Calculated properties

Formula & System & Method & Remark & Quadrupole coupling C_Q of ¹⁷O [MHz] \\
\hline
amorphous InGaZnO4 of low density (5.53 g/cm³) & O atom (bonded to 2 Ga and 1 Zn; 2.46 Å from the defect) at an O vacancy holding one H (charge -1; as H on metal; the missing O was bonded to 2 In and 1 Ga; nearest metals In at 1.4 Å, In at 2.1 Å, Ga at 2.7 Å, Ga at 3.2 Å and Zn at 3.2 Å) & LAK on r²SCAN geometries & such values missed their lab check; a learned potential made the glass; it may ionize in a larger cell; metals trap two of the electrons, and in HSE06 such forms are almost never as stable as charge +1 & -3.69 \\